First-principles data

Q: What does PBE, from the optical spectrum give for Y2Sb2TeI (P4/nmm) (wavelength: 633, thickness: 10)?
A: The intraband plasma energy ħω_p is 3.89 eV.

Task: estimate the r²SCAN, from the optical spectrum result for Hf2V3Os (P6_3/mmc).
Answer: intraband plasma energy ħω_p 2.71 eV

Q: What does r²SCAN, from the optical spectrum give for Pd5ZnSe (P4/mmm)?
A: The intraband plasma energy ħω_p is 2.97 eV.

Q: What does PBEsol, from the optical spectrum give for CuZn (P2_13) (wavelength: 633, thickness: 10)?
A: The intraband plasma energy ħω_p is 8.10 eV.